First-principles data

We ran r2SCAN+rVV10 on a C atom (in C12H9Co2O6; bonded to C and 2 Co, and to Si of the surface) of reacted dicobalt hexacarbonyl tert-butylacetylene (split into C12H9Co2O6 (on N and Si) and H (on N)) on bare β-Si3N4(0001) (coverage 0.67 per nm²) (remark: the surface is metastable, as it has a lower form; other products may be lower) and found that its bonded C–C distance is 1.35 Å, its smallest bonded C–Co distance is 1.92 Å, its longest C–Co bond length is 1.96 Å, its length of the C-Si bond to the substrate is 1.78 Å and its Δz above the uppermost heavy atom of the adsorbate-free surface is 1.3 Å.
When a Ga atom (neighbours O at 1.87, 1.92, 2.02 and 2.12 Å; H at 1.63 Å; nearest metal In at 3.02 Å; 1.63 Å from the defect) at an O vacancy holding one H (charge +1; as H on metal; the missing O was bonded to 1 In and 2 Ga; nearest metals Ga at 1.6 Å, In at 2.5 Å, Ga at 2.8 Å, Ga at 2.8 Å and In at 3.2 Å) in amorphous phase of In-Ga-Zn-O with 2:3:1 cation stoichiometry is calculated with LAK on r2SCAN geometries (remark: such values missed their lab check; a learned potential made the glass; includes a lasting rearrangement of the glass), the C_Q(⁷¹Ga) is -26.9 MHz and the quadrupolar asymmetry parameter η_Q is 0.64.
We ran DFT-r2SCAN on Bi incorporated on the Al sublattice in scandium trialuminide (Al3Sc) (Pm-3m) (remark: not checked against measurements) and found that its Bi impurity formation energy, referenced to bulk Bi and bulk Al is 1.78 eV.
When F incorporated on the O sublattice next to a missing O atom in rutile germanium(IV) oxide (P42/mnm) (charge 0, spin 1/2, about C2v symmetry, nucleus: O with 3 Ge at 1.88 to 1.89 Å, 4.37 Å from the atom with the most spin, mean of 4 alike) is calculated with r2SCAN on HSE06 geometries (remark: in a test radical the isotropic part was over 25% off the all-electron value), the ¹⁷O hyperfine coupling (A_xx + A_yy + A_zz)/3 is -8.79 MHz and the ¹⁷O dipolar hyperfine coupling T (A∥ = a_iso + 2T) is -0.87 MHz.
We ran harmonic transition-state theory on r2SCAN+rVV10//rev-vdW-DF2 on the NiSi(010) surface step SiF2I2(ad) → SiF2I(ad) + I(ad) (Ni/Si-terminated, cell edges b < a < c) (remark: the same calculation in rev-vdW-DF2 missed its lab check on barriers) and found that its log10(k_f/s⁻¹) at 200 °C is 11.1, its log10(k_f/s⁻¹) at 300 °C is 11.3, its log10(k_f/s⁻¹) at 400 °C is 11.5, its log10 of the reverse rate coefficient in s⁻¹ per surface site at 300 °C, for unit coverages of the reacting species is -3.3 and its log10 of the reactive sticking coefficient at 300 °C is -0.3.
When the second transition state in the aqueous oxidation of the Si-Ge bond of Si(OH)3-GeH3 (a cluster model of SiGe) by H2O2 with NH3 (3 further explicit waters, etchant at 1 mol/L, its parts already together, multistep oxidation; at this point: Ge-O forms, Si-Ge breaks, O-O breaks and H transfer) is calculated with ωB97M-V/SMD//B3LYP-D4, the Wiberg bond index of the Si–Ge bond to the leaving group is 0.56, the intrinsic atomic orbital (IAO) charge on the Si center is 1.67 e and the IAO charge on the leaving Ge is 0.05 e.
When Os incorporated on the Hf sublattice in baddeleyite-type hafnium(IV) oxide (charge 0, spin 1, about C1 symmetry, nucleus: Os with 6 O at 1.94 to 2.17 Å, part of the defect and with the most spin) is calculated with DFT-HSE06 (remark: transition-metal guests' couplings missed their lab check; the orbital term is left out, and may be large; the isotropic part lacks core polarization; in a test radical the isotropic part was over 25% off the all-electron value), the dipolar hyperfine coupling constant T of ¹⁸⁹Os (A_∥ = A_iso + 2T) is -43.4 MHz.
When Ti incorporated on the Mg sublattice next to a H interstitial in rock-salt magnesium monoxide (charge 0, spin 1/2, about Cs symmetry, nucleus: O with 5 Mg at 2.00 to 2.25 Å, 1 H at 2.01 Å and 1 Ti at 2.18 Å, 2.18 Å from the atom with the most spin) is calculated with r2SCAN on HSE06 geometries, the site spin magnetisation (Voronoi-cell integration) is 0.025 electrons.
We ran HSE06 (partly with r2SCAN force constants) + T-matrix on As incorporated on the N sublattice in c-boron nitride (zero net charge) (remark: not checked against measurements) and found that its lowest resonance frequency in phonon scattering from the phase shifts, including broad resonances is 8.7 THz.
When an O atom (bonded to 1 In and 2 Ga at 1.81 to 2.13 Å) in amorphous indium-gallium oxide (1:1 In:Ga) (no defects, quench #8) is calculated with HSE06 on r2SCAN geometries (remark: such values missed their lab check; a learned potential made the glass), the C_Q(¹⁷O) is 6.10 MHz.
When interstitial C in GaAl3P4 (P-43m) (an ordered alloy) is calculated with DD-RSH-CAM, the nearest-neighbor C-P distance (charge state +2) is 1.62 Å, the nearest-neighbor C-P distance (charge state +1) is 1.65 Å, the nearest-neighbor C-P distance (charge state 0) is 1.70 Å, the nearest-neighbor C-P distance (charge state -1) is 1.76 Å and the nearest-neighbor C-P distance (charge state -2) is 1.84 Å.
We ran DFT-r2SCAN on N_Se at the Se core of the 30° Shockley partial dislocation in zinc monoselenide (ZnSe) (F-43m) (Burgers vector 1/6⟨112⟩, line direction ⟨110⟩, glide plane (111), lowest-energy core found, one defect per 16.0 Å of line) (remark: this method missed its lab check in Si; only the best place tried, as it's hardly bound or is repelled; includes the potential of a charged line, which depends on the cell) and found that its segregation energy from the bulk (charge state -1) to the dislocation core (charge state +1), Fermi level at mid-gap, sign chosen so that positive means attraction is -0.12 eV.